{"compound": "Zr4Sn2CN", "space_group": "P-3m1, trigonal", "system": "(11-20) facet, 6.6 Å thick film", "method": "PET-OMAD-S (machine-learned potential)", "surface energy σ [J/m^2]": 1.9}
{"compound": "GaAl3As3Sb", "space_group": "P3m1, trigonal", "system": "(11-20) facet, 6.1 Å thick film", "method": "r2SCAN", "surface energy σ [J/m^2]": 0.7}
{"compound": "MnPt2Cu6", "space_group": "C2/m, monoclinic", "system": "(100) facet, 5.3 Å thick film", "method": "r2SCAN", "remark": "not the ground state", "surface energy σ [J/m^2]": 1.8}
{"compound": "MgCd3S3Se", "space_group": "Cm", "system": "(010) surface, 10.3 Å film", "method": "MS1", "remark": "doubtful: it includes the strain energy of another functional's geometry", "surface energy σ [J/m^2]": 0.4}
{"compound": "Sc4Cu2ZnAl", "space_group": "R-3m, rhombohedral", "system": "(11-20) facet, 4.6 Å thick film", "method": "PBEsol", "surface energy σ [J/m^2]": 1.4}
{"compound": "ZnTiO3", "space_group": "Cmc21", "system": "(010) surface, 20.5 Å film", "method": "PBEsol+U", "remark": "doubtful: it includes the strain energy of another functional's geometry", "surface energy σ [J/m^2]": 0.5}
{"compound": "pyrite-type GeN2", "system": "(110) facet, 9.9 Å thick film", "method": "r2SCAN", "surface energy σ [J/m^2]": 2.7}
{"compound": "Hf2TaNbO8", "space_group": "Cmm2", "system": "(010) surface, 10.2 Å film", "method": "SevenNet-l3i5 (machine-learned potential)", "remark": "doubtful: a label or description may not fit the structure that was computed", "surface energy σ [J/m^2]": 0.9}
{"compound": "BaPd2Ge", "space_group": "R-3m", "system": "(11-20) surface, 6.5 Å film", "method": "PET-OMAD-S (machine-learned potential)", "surface energy σ [J/m^2]": 0.8}
{"compound": "Zr2C (dizirconium carbide)", "space_group": "R-3m, rhombohedral", "system": "(11-20) facet, 8.3 Å thick film", "method": "SevenNet-l3i5 (machine-learned potential)", "surface energy σ [J/m^2]": 1.8}
{"compound": "AgAl", "space_group": "P4/nmm, tetragonal", "system": "(100) facet, 7.1 Å thick film", "method": "PBEsol", "surface energy σ [J/m^2]": 1.2}
{"compound": "MgZr2N3", "space_group": "Pnma, orthorhombic", "system": "(001) facet, 4.8 Å thick film", "method": "HSE06", "remark": "doubtful: it includes the strain energy of another functional's geometry", "surface energy σ [J/m^2]": 2.9}
{"compound": "TaNi4Al5", "space_group": "P4/mmm, tetragonal", "system": "(110) facet, 6.0 Å thick film", "method": "HSE12s", "remark": "doubtful: it includes the strain energy of another functional's geometry", "surface energy σ [J/m^2]": 2.0}
{"compound": "Rh3Ni", "space_group": "Pmmm, orthorhombic", "system": "(110) facet, 8.6 Å thick film", "method": "r2SCAN", "surface energy σ [J/m^2]": 2.2}
{"compound": "CrRu3", "space_group": "Pmmn, orthorhombic", "system": "(100) facet, 8.4 Å thick film", "method": "r2SCAN+rVV10", "surface energy σ [J/m^2]": 3.0}
{"compound": "RbKSb2S4", "space_group": "C2", "system": "(100) surface, 7.6 Å film", "method": "r2SCAN", "surface energy σ [J/m^2]": 0.2}